DFT results

Crystal	Space group	System	Theory	Remark	Formation energy [eV]	observed
Pt	Fm-3m	neutral Pt vacancy	RPBE on rescaled r2SCAN geometries	not checked against measurements; run without spin, though r2SCAN would give the crystal moments	0.54	Pt (fcc, Fm-3m): vacancy formation energy = 1.51 eV (monovacancy, quenching)
VN	P-6m2	neutral N vacancy, removed N referred to the pure element	r2SCAN meta-GGA	not checked against measurements	3.84	-
zirconium diboride	P6/mmm, no. 191	neutral point defect V_B, referenced to elemental B	RPBE on rescaled r2SCAN geometries	not checked against measurements	3.08	-
ruthenium aluminide	Pm-3m, no. 221	neutral point defect V_Ru, referenced to elemental Ru	PBEsol on rescaled r2SCAN geometries	not checked against measurements	1.77	-